According to LDA, BaW2Se6 (C2/m, #12) (remark: doubtful) has a hole eff. mass (directional harmonic avg.) of 0.618 m₀.

According to MACE-MPA-0 (machine-learned potential), HgAsP (R3m, #160) (remark: doubtful: it relaxed to a cell whose proportions differ from the given one's by over 8%) has a lowest optical phonon frequency at Γ (imaginary shown as negative) of 20.77 cm^-1.

At the PBEsol level, LaYO3 (P21/m, #11) (remark: without LO-TO splitting) shows a top zone-centre optical mode of 596 cm^-1.

According to PBEsol, Cu7Si (Fm-3m, #225) has an average volume per atom of 11.4 Å3/atom.

At the PBEsol level, SrPb3S4 (Pm-3m, #221) shows an average volume per atom of 25.9 Å3/atom.

At the TM level, CdGaAlSTe3 (P1) shows an average volume per atom of 29.3 Å3/atom.

At the r2SCAN level, MoPt8 (I4/mmm) shows a density of states within about 0.2 eV of the Fermi energy of 0.960 states/eV per atom.

According to WC, Al6Si5 (R-3c, #167) (-2.4% (0001) biaxial strain) has a strain energy per atom of 11.09 meV per atom and an average in-plane stress (σxx + σyy)/2 (tensile > 0) of -3.935 GPa.

According to r2SCAN, LaCo2B2 (I4/mmm, #139) (under 3 GPa pressure) has an average volume per atom of 12.9 Å3/atom.

At the optPBE-vdW level, ScZrN2 (P4/mmm, #123) (-0.5% axial strain in the [110] direction) shows an average volume per atom of 11.8 Å3/atom.

At the PET-OMat-S (machine-learned potential) level, YCo3B2 (P6/mmm, #191) (under 5 GPa pressure) (remark: without LO-TO splitting) shows a top zone-centre optical mode of 627 cm^-1.

At the rVV10 level, ordered Ga0.5Al0.5S (P-6m2, #187) shows an average volume per atom of 22.3 Å3/atom.

According to HSE06, LaN2 (C2/c) has an average volume per atom of 14.5 Å3/atom.

At the HSE06 level, TaPd6Al (P4/mmm, #123) shows an enthalpy of formation of -0.75 eV atom⁻¹.

At the r2SCAN+D3(BJ)-ATM level, NbVO5 (P21/m, #11) shows an average volume per atom of 12.1 Å3/atom.

At the MS0 level, HgMg3Te2Se2 (Cmm2, #35) shows an average volume per atom of 30.4 Å3/atom.